Crystal & Symmetry & System & Functional & Remark & Result \\
\hline
NiSe & No. 131 & uniaxially strained by +3% along [001] & LDA+SOC & doubtful: the average over energy may be far from the value at the Fermi level itself, and can even change the other way & density of states within about 0.2 eV of the Fermi energy 0.740 states/eV per atom \\
Ge3Ni2SiZr2 & No. 6 & under +5.4% shear between [100] and [010] & LDA & - & density of states within about 0.2 eV of the Fermi energy 0.322 states/eV per atom; energy relative to the unstrained structure 6.322 meV atom⁻¹; shear stress σs 2.521 GPa \\
CdCuLaPt & No. 216 & - & PBE & - & density of states within about 0.2 eV of the Fermi energy 0.477 states/eV per atom; average Fermi velocity 6.005 10⁵ m/s \\
LiZrNbAg & Pmm2 & +2% biaxial strain in the (100) plane, other dimensions held & optB88-vdW & - & density of states within about 0.2 eV of the Fermi energy 1.005 states/eV per atom \\
CoPdSi2 & P21 & -1.5% biaxial strain in the (001) plane & PBE & - & density of states within about 0.2 eV of the Fermi energy 0.413 states/eV per atom \\
NbS2 & No. 164 & - & LDA & - & density of states within about 0.2 eV of the Fermi energy 0.531 states/eV per atom; average Fermi velocity 4.984 10⁵ m/s; G_VRH 44.72 GPa; modulus of elasticity (Hill average) 106.5 GPa; elastic tensor component C11 184.9 GPa; elastic tensor component C12 35.89 GPa \\
LaLi3 & No. 221 & - & r²SCAN & - & density of states within about 0.2 eV of the Fermi energy 1.351 states/eV per atom; average Fermi velocity 1.285 10⁵ m/s; total energy with respect to the Fm-3m structure 89.14 meV atom⁻¹ \\
LaPt5 & No. 191 & - & LAK & - & density of states within about 0.2 eV of the Fermi energy 0.664 states/eV per atom \\
GeTi & No. 194 & input structure in space group P63/mmc & PBEsol & - & density of states within about 0.2 eV of the Fermi energy 0.262 states/eV per atom; average Fermi velocity 3.352 10⁵ m/s \\
Ga2ScTa & No. 47 & - & RPBE & - & density of states within about 0.2 eV of the Fermi energy 0.654 states/eV per atom; average Fermi velocity 4.030 10⁵ m/s \\
C3Pb3Sn2Ti2 & No. 160 & - & PBEsol & - & density of states within about 0.2 eV of the Fermi energy 0.609 states/eV per atom; spin polarisation of the electronic states near the Fermi level 18.17 %; maximum local spin moment 1.864 Bohr magnetons \\
ZrAlN2 & P-3m1 & - & PBE & - & density of states within about 0.2 eV of the Fermi energy 0.248 states/eV per atom; average Fermi velocity 6.886 10⁵ m/s \\
Li2Ga2SSe3 & P3m1 & - & PBE+D3(BJ) & - & density of states within about 0.2 eV of the Fermi energy 0.123 states/eV per atom \\
rock-salt NbC & Fm-3m & +2.4% biaxial strain in the (001) plane, other dimensions held & optB88-vdW & - & density of states within about 0.2 eV of the Fermi energy 0.407 states/eV per atom; average Fermi velocity 7.470 10⁵ m/s; energy relative to the unstrained structure 28.79 meV atom⁻¹; average in-plane normal stress (+ tensile, − compressive) 15.79 GPa \\
N4NbTa2Zr & No. 65 & P = 1.5 GPa & rSCAN & - & density of states within about 0.2 eV of the Fermi energy 0.370 states/eV per atom \\
TiMoSe2S2 & P-6m2 & - & PBE & - & density of states within about 0.2 eV of the Fermi energy 0.207 states/eV per atom \\